tantalum ruthenium germanide TaRu3Ge2, (101) slab, slab thickness of about 11 Å, indexed in the ordered cell, Ru atoms nearest the surface replaced with Pt
functional: HSE06
computed VBM–CBM gap: 0.0 eV

CrRu2Sn [R-3m]
functional: r²SCAN
density of states N(E) averaged over approximately EF ± 0.4 eV: 0.336 states/eV per atom
highest spin moment of any atom: 2.633 μB

tetragonal calcium ruthenium platinum silicide CaRuPtSi2 [No. 119], neutral Ca self-interstitial (Ca_i), 25-atom supercell, elemental reference states
functional: PBEsol
formation energy E_f: 4.9 eV

rubidium sodium cadmium oxide RbNaCdO2, (001) slab, slab thickness of about 7 Å, indexed in the ordered cell, Rb atoms nearest the surface replaced with Cs
functional: HSE06
conduction band minimum below the vacuum level: 1.6 eV

tetragonal cesium silver cadmium telluride CsAgCdTe2 [No. 119], substitutional Zn on the Cd site (Zn_Cd), 1-in-5 replacement
functional: PBEsol
computed largest energy gap near the Fermi level: 0.946 eV
computed occupied-unoccupied gap: 0.946 eV

tetragonal intermetallic Rh4PtGa5 [No. 123], neutral Pt vacancy (V_Pt), 40-atom supercell, elemental reference states
functional: PBEsol
formation energy E_f: 0.9 eV

orthorhombic lanthanum zirconium titanium oxide La2ZrTiO7 [No. 74], neutral La-on-Zr antisite (La_Zr), 44-atom host supercell
functional: PBEsol
computed largest energy gap near the Fermi level: 2.938 eV

Ga2Al2P3As [P3m1], (11-20) surface, 3.9 Å film
functional: HISS+SOC
ionization potential: 6.5 eV

GaAl3N3P [Pm]
functional: TASK
computed largest energy gap near the Fermi level: 1.485 eV
computed occupied-unoccupied gap: 1.485 eV

rhombohedral zirconium vanadium nitride Zr3VN4 [No. 166]
functional: PBEsol+DMFT
largest screened d-shell local moment in the paramagnetic phase: 1.862 μB
largest instantaneous d-shell moment m_inst: 2.387 μB

La3NiCu3 [P-1], Fe substituting for Cu (next to 2 Cu), 1 in 12
functional: HSE06
density of states N(E) averaged over approximately EF ± 0.4 eV: 0.564 states/eV per atom

orthorhombic Ga2In6As4Sb3P [No. 42]
functional: MACE-MPA-0 (machine-learned potential)
average volume per atom: 30 A^3/atom

orthorhombic SnSiGe2 [No. 26], (0 1 0)-oriented surface, hydrogen-terminated film, 14.2 Å thick
functional: HSE06
remark: doubtful: it includes the strain energy of another functional's geometry
surface energy γ relative to the bulk crystal and gas-phase H2: 0.340 J/m2

tetragonal sodium beryllium arsenide NaBe4As3 [No. 123], neutral As vacancy (V_As) (4-fold site), 64-atom host supercell
functional: HSE06
computed largest energy gap near the Fermi level: 0.809 eV
computed occupied-unoccupied gap: 0.000 eV

Cu2ZnSnS2Te2 [Fmm2]
functional: PBEsol
average volume per atom: 23 A^3/atom

tetragonal intermetallic Ru2FeAl [No. 123]
functional: PBEsol
cell length a: 4.154 Å
cell length c: 2.956 Å

monoclinic intermetallic Ni4Co3In3 [No. 10]
functional: r²SCAN
average distance from Co to its 6 nearest neighbors: 2.540 Å

tetragonal intermetallic Mg4Pd5Au [No. 123]
functional: HSE06
remark: doubtful: it includes the strain energy of another functional's geometry
E_f: -0.8 eV atom⁻¹

monoclinic Zn2CdMgTeSe3 [No. 6]
functional: PBEsol
E_f: -0.7 eV atom⁻¹

Zr6SiSb2 [P31m], Nb substituting for Zr (12-fold site), 1 in 18
functional: r²SCAN+SOC
density of states N(E) averaged over approximately EF ± 0.4 eV: 0.666 states/eV per atom

Ag2CdGeTeS3 [P1]
functional: r²SCAN
energy relative to the composition-weighted average of Ag2CdGeTe4 and Ag2CdGeS4 in their I-4 forms: 19.64 meV per atom

orthorhombic tungsten molybdenum vanadium selenide W2MoVSe8 [No. 25]
functional: v2-sregTM
remark: doubtful: a missing or small moment may come from starting with too little spin, or none
density of states N(E) averaged over approximately EF ± 0.4 eV: 0.350 states/eV per atom

tetragonal intermetallic Nb4VGa3 [No. 140], (1 0 0)-oriented surface, 10.1-Å-thick slab
functional: HSE06
E_vac − EF: 4.2 eV

Tl2ReCl2Br4 [C2/m], (001) surface, 5.9 Å film
functional: HSE06
remark: not the ground state
conduction band minimum below the vacuum level: 4.2 eV

tetragonal intermetallic TiRhPdGa [No. 119], neutral Ti-on-Ga antisite (Ti_Ga), 32-atom supercell, elemental reference states
functional: PBEsol
formation energy E_f: 0.8 eV

orthorhombic intermetallic Ni2AuZn [No. 59]
functional: PBEsol
average volume per atom: 13 A^3/atom

tetragonal intermetallic Hf2RuZn [No. 123], neutral Hf vacancy (V_Hf), 32-atom host supercell
functional: r²SCAN+SOC
density of states N(E) averaged over approximately EF ± 0.4 eV: 0.437 states/eV per atom

monoclinic indium manganese fluoride InMnF3 [No. 12], (1 0 0)-oriented surface, 10.8-Å-thick slab
functional: PBEsol
remark: not the ground state
specific surface energy: 0.2 J/m2

trigonal intermetallic CoAu2CuSn4 [No. 156], (11-20)-oriented surface, 6.2-Å-thick slab
functional: r²SCAN
computed VBM–CBM gap: 0.0 eV

cubic cesium rubidium scandium fluoride Cs2RbScF6 [No. 225], (1 1 0)-oriented surface, 13.2-Å-thick slab
functional: r²SCAN+SOC
ionization potential: 7.4 eV

Pd5In6 [C2/m]
functional: r²SCAN
cell length a: 7.999 Å
b-axis length: 13.61 Å
cell length c: 4.573 Å

hexagonal lanthanum palladium silicide LaPdSi [No. 194], substitutional Al on the Si site (Al_Si), 1-in-8 replacement
functional: optPBE-vdW
density of states N(E) averaged over approximately EF ± 0.4 eV: 0.802 states/eV per atom